With r2SCAN + SOC, we obtain for HgZr2Br4 (mercury zirconium bromide) (C2/m) a r2SCAN gap with the coupling of 0.59 eV.

Calculations on C5H16NO5P (P-1) with r2SCAN + SOC yield a r2SCAN gap with the coupling of 5.99 eV.